Q: What does EAM (force field) give for the Mo-Pt-Al compound Mo6PtAl (No. 200) ((110) in-plane biaxial strain of +1.6%)?
A: The volume is 16.5 Å³/atom.